First-principles data

When Mg6NiIn3 (Pnnm) is calculated with r2SCAN, the ⟨q_Bader⟩(Mg) is 1.39 e, the ⟨q_Bader⟩(Ni) is -3.42 e and the ⟨q_Bader⟩(In) is -1.64 e.

We ran r²SCAN+U on monoclinic Co3P4O16 (P2_1/c, No. 14) and found that its ⟨q_Bader⟩(Co) is 1.89 e, its ⟨q_Bader⟩(P) is 3.89 e and its ⟨q_Bader⟩(O) is -1.33 e.

When tetragonal Al2CuRh (P4/mmm, No. 123) is calculated with r2SCAN, the ⟨q_Bader⟩(Rh) is -2.58 e, the ⟨q_Bader⟩(Cu) is -1.14 e and the ⟨q_Bader⟩(Al) is 1.86 e.

When monoclinic RhLa4Sb (C2/c, No. 15) is calculated with r2SCAN, the ⟨q_Bader⟩(La) is 0.83 e, the ⟨q_Bader⟩(Rh) is -1.57 e and the ⟨q_Bader⟩(Sb) is -1.75 e.

When monoclinic W2Sc2C3 (C2/m, No. 12) is calculated with r2SCAN, the ⟨q_Bader⟩(Sc) is 1.67 e, the ⟨q_Bader⟩(W) is 1.03 e and the ⟨q_Bader⟩(C) is -1.80 e.

When monoclinic SnBa4TeI2 (P2/m, No. 10) is calculated with r²SCAN+rVV10, the ⟨q_Bader⟩(Ba) is 1.31 e, the ⟨q_Bader⟩(Sn) is -2.09 e, the ⟨q_Bader⟩(Te) is -1.44 e and the ⟨q_Bader⟩(I) is -0.86 e.

When hexagonal Bi2RuZr3Y3 (P-62m, No. 189) is calculated with r²SCAN+rVV10, the ⟨q_Bader⟩(Y) is 1.48 e, the ⟨q_Bader⟩(Zr) is 0.81 e, the ⟨q_Bader⟩(Ru) is -3.03 e and the ⟨q_Bader⟩(Bi) is -1.92 e.

We ran r2SCAN on cubic Cu3Sb (tricopper antimonide) (Fm-3m, No. 225) and found that its ⟨q_Bader⟩(Cu) is 0.06 e and its ⟨q_Bader⟩(Sb) is -0.17 e.

We ran r2SCAN on VRuRh2 (P4/mmm) and found that its ⟨q_Bader⟩(V) is 1.26 e, its ⟨q_Bader⟩(Ru) is -0.26 e and its ⟨q_Bader⟩(Rh) is -0.50 e.

We ran r2SCAN on Ba7Cl2F12 (P-6) and found that its ⟨q_Bader⟩(Ba) is 1.70 e, its ⟨q_Bader⟩(Cl) is -0.82 e and its ⟨q_Bader⟩(F) is -0.85 e.

We ran r2SCAN on orthorhombic Al2PtCe (Cmcm, No. 63) and found that its ⟨q_Bader⟩(Ce) is 1.41 e, its ⟨q_Bader⟩(Pt) is -3.86 e and its ⟨q_Bader⟩(Al) is 1.23 e.

When monoclinic CoTl2Na2F6 (C2/m, No. 12) is calculated with r²SCAN+U, the ⟨q_Bader⟩(Na) is 0.90 e, the ⟨q_Bader⟩(Tl) is 0.83 e, the ⟨q_Bader⟩(Co) is 1.52 e and the ⟨q_Bader⟩(F) is -0.83 e.

When SrBi6O4(PO4)4 (P-1) is calculated with r2SCAN, the ⟨q_Bader⟩(Sr) is 1.68 e, the ⟨q_Bader⟩(Bi) is 2.06 e, the ⟨q_Bader⟩(P) is 3.86 e and the ⟨q_Bader⟩(O) is -1.47 e.

When cubic RuCo4Hf (F-43m, No. 216) is calculated with r2SCAN, the ⟨q_Bader⟩(Hf) is 1.65 e, the ⟨q_Bader⟩(Co) is -0.27 e and the ⟨q_Bader⟩(Ru) is -0.59 e.

We ran r2SCAN on Li4PaSe4 (C2/m) and found that its ⟨q_Bader⟩(Li) is 0.89 e, its ⟨q_Bader⟩(Pa) is 2.11 e and its ⟨q_Bader⟩(Se) is -1.42 e.

When orthorhombic Ga4Cu4Ti3 (Immm, No. 71) is calculated with r2SCAN, the ⟨q_Bader⟩(Ti) is 1.25 e, the ⟨q_Bader⟩(Cu) is -0.44 e and the ⟨q_Bader⟩(Ga) is -0.50 e.